Calculated properties

Within r2SCAN, Na2Ag3OsO6 [C2/m, monoclinic] is found to have a splitting between the top valence band and the next same-spin band of 0.60 eV.
Within r2SCAN, Eu2In [Pnma, orthorhombic] is found to have a small-sphere absorption in water over the 400–700 nm range of 25 μm²/μm³ and a small-sphere absorption in water over the 700–1350 nm range of 7.0 μm²/μm³.
Au5SiSb [P4/mmm] was studied in r2SCAN, where its g(EF) equals 0.24 per eV per atom.
Ca3LaSe4 [I4/mmm, tetragonal] was studied in r2SCAN+rVV10, where its imaginary part of the interband dielectric function at 0.5 eV equals 0.13, its imaginary part of the interband dielectric function at 0.75 eV equals 0.26, its imaginary part of the interband dielectric function at 1 eV equals 1.1, its imaginary part of the interband dielectric function at 1.25 eV equals 0.31, its imaginary part of the interband dielectric function at 1.5 eV equals 0.56 and its imaginary part of the interband dielectric function at 2 eV equals 0.78.
C7H5NO5Pb [P2_1/c, monoclinic] was studied in r2SCAN + spin-orbit coupling, where its energy separation of the spin-split valence bands equals 0.00 meV, its linear spin-splitting coefficient for holes equals 0.00 eV Å, its spin splitting ΔCB equals 0.00 meV and its coefficient α of the linear-in-k spin splitting in the conduction band equals 0.00 eV Å.
Within r2SCAN, BaSrNi2 [Amm2] is found to have a resistivity–mean free path product along the worst axis of 43.8 ×10⁻¹⁶ Ω m².
Within r2SCAN, Sc4CuC2Bi [P-6m2, hexagonal] is found to have a spectral reflectance R(λ) at 450 nm of 48 %, a spectral reflectance R(λ) at 550 nm of 48 %, a spectral reflectance R(λ) at 633 nm of 46 % and a spectral reflectance R(λ) at 650 nm of 44 %.
Within r2SCAN+rVV10, CsRbOsO4 [I-4, tetragonal] is found to have an electron band mass of 4.10 m_0.
Within r2SCAN, GdNi4As2 [P4_2/mnm, tetragonal] is found to have a principal EFG component Vzz at the Gd site of -5.30 ×10²¹ V/m², a ηQ(Gd) of 0.42, an absolute value of the nuclear quadrupole coupling constant of gadolinium of 163 MHz, a highest nuclear quadrupole resonance frequency of gadolinium of 83.8 MHz, a principal EFG component Vzz at the Ni site of -1.80 ×10²¹ V/m² and a ηQ(Ni) of 0.09.
Within r2SCAN, silicon dioxide (SiO2) [Ibam, orthorhombic] is found to have an average net Bader charge per Si atom of 3.37 e and an average net Bader charge per O atom of -1.68 e.
La2Zn2Si3 [Cmcm, orthorhombic] was studied in r2SCAN, where its average volume per atom equals 20.6 Å3/atom.
Within r2SCAN, Dy7Ir2Te2 [Imm2, orthorhombic] is found to have an electron occupation of the 5p subshell per tellurium atom of 4.5 and a DOS-weighted average of E − EF over occupied Te 5p states of -3.99 eV.